## AlN, Sc_Al–Li_Al, charge 0, spin 1, about Cs symmetry, nucleus: N with 3 Al at 1.88 to 1.91 Å and 1 Li at 2.16 Å, with the most spin, mean of 2 alike
r2SCAN on HSE06 geometries results
quadrupole coupling eQVzz/h of ¹⁴N: 4.89 MHz
net spin on the atom (in its Voronoi cell): 0.670 electrons

## wurtzite GaN (P63mc), S on N's site next to a vacancy of Ga, charge 0, spin 1, about C1 symmetry, nucleus: N with 3 Ga at 1.93 to 1.94 Å, with the most spin, mean of 2 alike
r2SCAN on HSE06 geometries results
quadrupole coupling eQVzz/h of ¹⁴N: 3.81 MHz
net spin on the atom (in its Voronoi cell): 0.811 electrons

## h-BN (No. 194), O_N–O_N, at the measured lattice, charge -1, spin 1/2, about C1 symmetry, nucleus: N with 3 B at 1.40 to 1.45 Å, 2.39 Å from the atom with the most spin
PBEsol on HSE06 geometries results
remark: the sign means little, as η is near 1
quadrupole coupling eQVzz/h of ¹⁴N: -0.64 MHz

## β-Si3N4 (No. 176), B_Si–Al_Si, charge -1, spin 1/2, about Cs symmetry, nucleus: N with 3 Si at 1.73 to 1.75 Å, 2.84 Å from the atom with the most spin, mean of 2 alike
r2SCAN on HSE06 geometries results
quadrupole coupling eQVzz/h of ¹⁴N: -1.64 MHz
net spin on the atom (in its Voronoi cell): 0.071 electrons